First-principles data

We ran BEEF-vdW on rev-vdW-DF2 geometries on an ordered monolayer of the thiol C18H38S (R-SH → RS* + ½ H2, R = octadecyl) on tetragonal W2N of β-Mo2N type, bare (001) surface (1-molecule cell, 5.46 molecules/nm²) (remark: this kind of calculation missed its lab check; such changes were mostly too negative) and found that its change in work function on coating is -0.76 eV.